Task: estimate the HSE06 result for the C interstitial near the SiO2/4H-SiC(11-20) interface (1.3 Å into the amorphous SiO2 from interface 2, bonded to 1 C + 1 H + 1 O + 1 Si at charge +2, bonded to 1 O + 2 Si at charge -2) (remark: one site in one model; one charge is only metastable; includes a wider rearrangement of the stack; the defect moves or rebonds away from this site; this method missed its lab check).
Answer: (0/-1) charge transition level above the VBM of 4H-SiC 4.46 eV, ε(0/-1) relative to the conduction band minimum of 4H-SiC, measured downward -1.32 eV, 0/-1 trap level above the valence band edge of amorphous SiO2 6.59 eV, E_CBM(a-SiO2) − ε(0/-1) 0.88 eV, (0/-2) charge transition level above the VBM of 4H-SiC 4.14 eV and ε(0/-2) relative to the conduction band minimum of 4H-SiC, measured downward -1.01 eV